DFT results

GLLB-SC predicts that a sheet of monoclinic Cd$_{2}$SbPS$_{6}$ [Cm] (thickness 1 layer) has a calculated energy gap of 2.9 eV.